DFT results

Formula & Method & Remark & Work of separation [J/m²] \\
\hline
Σ11 (332)[1-10] symmetric tilt grain boundary in rock-salt HfN & DFT-PBEsol & not checked against measurements; the cut leaves faces that lie above the crystal's plain ones; may depend on the cell's size & 3.98 \\
(21-31) twin boundary in hcp Ti & DFT-PBEsol & not checked against measurements; may depend on the cell's size; the boundary is a wide layer & 3.86 \\